First-principles data

| crystal | case | method | remark | passivation reaction energy (negative if exothermic) exchanging atoms with hcp Zn and fcc Al (Fermi level at mid-gap of Al0.25Ga0.75N) [eV] |
|---|---|---|---|---|
| Zn-for-Al substitution at a threefold Al bonded to three N, close to the interface between Si3N4 and the polar faces of Al0.25Ga0.75N | 0.7 Å inside Al0.25Ga0.75N from interface 1, where its (0001) metal face meets Si3N4 | HSE06 | one site in one model; a hybrid's energy for a metal is a doubtful reference; not checked against measurements | 1.96 |